r2SCAN gives nitrogen trapped by the titanium vacancy in orthorhombic titanium disilicide (Fddd, no. 70) (N next to 2 Si) a shortest N-Si distance of 1.72 Å and a distance of N from the nearest ideal Ti site (a vacated one) of 1.41 Å.